RbBeSnCl5 (C2/c)
functional: r²SCAN + SOC
spin splitting of the valence band: 0.00 meV
linear-in-k valence-band spin-splitting parameter: 0.00 eV Å
conduction band spin-splitting energy: 0.00 meV
spin-splitting parameter α of the conduction band: 0.00 eV Å

LiPaGeS4 (Imma, #74)
functional: r²SCAN + SOC
spin splitting of the valence band: 0.00 meV
linear-in-k valence-band spin-splitting parameter: 0.00 eV Å
conduction band spin-splitting energy: 0.00 meV
spin-splitting parameter α of the conduction band: 0.00 eV Å

OsSbS (P21/c, #14)
functional: r²SCAN + SOC
spin splitting of the valence band: 0.00 meV
linear-in-k valence-band spin-splitting parameter: 0.00 eV Å
conduction band spin-splitting energy: 0.00 meV
spin-splitting parameter α of the conduction band: 0.00 eV Å

TlAg2AsO4 (I-42m)
functional: r²SCAN + SOC
spin splitting of the valence band: 0.00 meV
conduction band spin-splitting energy: 4 meV
spin-splitting parameter α of the conduction band: 0.17 eV Å